First-principles data

Within DFT-r2SCAN, an O atom (bonded to 1 Ga and 3 Zn; 3.77 Å from the defect) at interstitial H (charge +1; as a hydroxyl; nearest metals Zn at 2.5 Å, Ga at 2.5 Å, Zn at 2.6 Å, Zn at 2.9 Å and Zn at 3.1 Å) in amorphous oxide of Ga and Zn in the atomic ratio 1:2 (remark: not checked against measurements; a learned potential made the glass; without the cell's charged background, about 0.2 eV higher per unit of positive charge; with the core hole its sign may differ) is found to have an initial-state O 1s binding-energy shift (relative to its element's mean in the defect-free film) of 0.28 eV and an initial-state O 1s binding-energy shift (relative to the same atom without the defect) of 0.00 eV.

A defect pair of a F atom occupying an O lattice site and a Lu atom occupying a Hf lattice site in baddeleyite-type HfO2 (3-coordinate O site, mean O–Hf bond length 2.08 Å, spin-only moments 1 μB (charge +1) and 0 μB (charge 0)) was studied in DFT-HSE06 (remark: the host also self-traps holes; from an extrapolated curve; such barriers missed their lab check, and real ones can be far lower), where its classical capture barrier from the configuration-coordinate curves (hole capture at charge 0) equals 0.16 eV and its Marcus capture barrier (hole capture at charge 0) equals 0.18 eV.

The band of the O-H stretch of hydrogen-bonded OH bonded to two Zr (one mode per cell) at the reacting site after the step O-H* + HfCl4 → O-HfCl3* + HCl on hydroxylated monoclinic ZrO2(-111), with 4.5 bridging OH per nm² (1.3 nm² cell) was studied in DFT-PBEsol (remark: not checked against measurements; the product may have lower forms; rough, from few k-points), where its infrared intensity (per cell, summed over both in-plane directions) equals 550 km/mol.

A Pb atom occupying a Sb lattice site in antimonselite (Sb2Se3) (4c site, 6-fold coordinated by selenium, average site–Se distance 2.95 Å) was studied in DFT-HSE06 (remark: not checked against measurements), where its highest stable charge equals 1 e and its lowest stable charge equals -1 e.

The reaction PH3(g) + Cl* → PH2* + HCl(g) (exchange with a surface group; the two bonds swap partners) at a surface Sn atom next to Ge on chlorine-terminated Ge(001)-2×1 surface (2.56 nm² slab cell) was studied in r²SCAN+rVV10 (remark: not checked against measurements), where its adsorption energy before reaction (negative if bound) equals -0.29 eV, its reaction energy (from the separated reactants to the separated products) equals 0.19 eV, its reaction energy (from the separated reactants to the adsorbed products, before desorption) equals 0.07 eV and its desorption energy of the gaseous product equals 0.11 eV.

A Cr atom occupying an Al lattice site in InAlP2 (P-4m2, tetragonal) was studied in DFT-HSE06 (remark: less sure for a partly filled d or f shell; a charge may not be stable; this method missed its lab check), where its transition level above valence band (-1/-2) equals 2.25 eV and its transition level below conduction band (-1/-2) equals 0.02 eV.

The removal of one surface atom as SiF(g) on 4H-SiC(000-1) (top C atoms each bonded to one H) after replacing 9.2 H/nm² with F (lateral cell area of 0.98 nm²) was studied in HSE06//r²SCAN+rVV10 (remark: not checked against measurements; a rebuilt layer, which a real surface needn't reach; an upper bound; on the hexagonally stacked one of this polytype's two terraces; this coverage is unstable against its neighbours, or a lower structure was missed), where its removal energy (at the easiest site found, with any ligands taken from the surface) equals 7.53 eV.

Within DFT-PBEsol, the band of the O-H stretch of hydrogen-bonded OH bonded to Si (2 modes per cell) at the reacting site before the step Hf-O-H* + InMe3 → Hf-O-InMe2* + CH4 (earlier: HfCl4 binds at O-H and loses Cl as HCl, then H2O replaces the grafted group's Cl with OH, releasing HCl (three times)) on hydroxylated α-cristobalite SiO2(101) (single silanols, 4.9 OH/nm²) (lateral cell size 1.6 nm²) (remark: not checked against measurements; rough, from few k-points) is found to have an infrared intensity (per cell, summed over both in-plane directions) of 3400 km/mol.